Ru deposition on an Ru(0001) substrate by thermal ALD with sequential exposures to Ru(1,3-C6H8)(CO)<sub>3</sub> and HCHO (doses: 10 Pa for 2 s then 100 Pa for 10 s, with 5 s purges, chd: 1,3-cyclohexadiene) was studied in a mean-field microkinetic model on r2SCAN+rVV10//rev-vdW-DF2 (worse than guessing on published processes) (remark: this model missed its lab check; the model has no sink for the precursor's carbon, so any that stays limits growth; no growth of Ru, with solid C favoured; that may be false, as this functional puts deposition too far uphill; a gap in growth may be false, as a full layer can jam in the model), where its net Ru growth per cycle (400 °C) equals 0.00 atoms/nm².